First-principles data

LDA gives the (001) surface of Co (Fm-3m) (19.1 Å film) a D(E) averaged from about 0.2 eV below to about 0.2 eV above EF of 1.251 states/eV per atom, an electron spin polarization in an energy window around EF of -67.92 % and a maximum local spin moment of 1.757 μB.
PBE+D3(BJ) gives a neutral Br-on-Se antisite in SbSeBr (Pnma) (24-atom cell) an average outward breathing displacement of the defect's nearest neighbours of 0.158 Å and a largest displacement magnitude among host-lattice atoms of 0.375 Å.
r2SCAN predicts that the (001) facet of Nb₂W₅ (C2/m) (film 5.2 angstroms in thickness) (remark: doubtful: it includes the strain energy of another functional's geometry) has a surface formation energy of 3.6 J m-2.
HSE06@PBE predicts that a neutral Cd-on-Zn antisite in MgCd2ZnS4 (P3m1) (under +0.5% of biaxial strain in the (0001) plane, 32-atom cell) has a calculated widest gap in the density of states around EF of 2.634 eV and a calculated E_LUMO − E_HOMO of 2.634 eV.